First-principles data

| formula | symmetry | system | theory | lattice thermal conductivity [W/(m K)] | isotopically pure lattice thermal conductivity [W/(m K)] | lattice thermal conductivity in 100 nm grains [W/(m K)] | lattice thermal diffusivity [mm²/s] | isochoric heat capacity [MJ/(m³ K)] | heat capacity weighted anharmonic linewidth percent of frequency |
|---|---|---|---|---|---|---|---|---|---|
| Ca8N4S | F-43m | at 600 K | DFT-r2SCAN | 1.9 | 1.9 | 1.6 | 1.1 | 1.78 | 7.4 |